Computed values

Crystal, Symmetry, System, Functional, Remark, Result
alpha-alumina, -, "Sc_Al defect, total spin moment of 0 μB in the 0 charge state and 1 μB in the -1 charge state", DD-r²SCAN, -, mass-weighted displacement ΔQ between charge states 0 and -1 1.11 amu^½ Å; largest single-atom relaxation between charge states 0 and -1 0.12 Å
3C-SiC, F-43m, "vanadium (V, which isn't a vacancy) on Si's site, net spin 0 μB at charge +1 and 1 μB at charge 0", HSE06, -, mass-weighted displacement ΔQ between charge states +1 and 0 0.59 amu^½ Å; largest single-atom relaxation between charge states +1 and 0 0.05 Å
o-hafnium oxide, "Pca21, #29", "O_i defect, total spin moment of 0 μB in the 0 charge state and 1 μB in the -1 charge state", r2SCAN, one charge is never the lowest (negative U), mass-weighted displacement ΔQ between charge states 0 and -1 4.15 amu^½ Å; largest single-atom relaxation between charge states 0 and -1 0.40 Å
β-silicon nitride, -, "P_Si-P_Si, spin magnetic moments of 1 and 0 μB in charge states +1 and 0, respectively, metastable in charge state 0", HSE06, one charge is never the lowest (negative U), mass-weighted displacement ΔQ between charge states +1 and 0 2.65 amu^½ Å; largest single-atom relaxation between charge states +1 and 0 0.54 Å